Calculated properties

monoclinic HfO2 (space group P21/c), Zr on Hf's site next to a vacancy of O, charge -1, spin 1/2, on the O site with 4 Hf at a mean 2.20 Å, about C1 symmetry, nucleus: O with 2 Hf at 2.00 to 2.08 Å and 1 Zr at 2.12 Å, 2.12 Å from the atom with the most spin; HSE06; isotropic part of the ¹⁷O hyperfine tensor -0.77 MHz; uniaxial hyperfine constant b of the oxygen-17 nucleus (A∥ = a + 2b) -3.36 MHz; ¹⁷O quadrupolar coupling constant C_Q 0.97 MHz; η_Q 0.29; atomic spin population (Voronoi partitioning) 0.051 electrons; p-orbital spin population in the atom's PAW sphere 0.010 electrons